Cr1 Mo1 Pd8 (space group P4/m) was studied in PET-OMat-S (machine-learned potential) (remark: not the ground state; without LO-TO splitting), where its ω_max(Γ) equals 204 cm-1.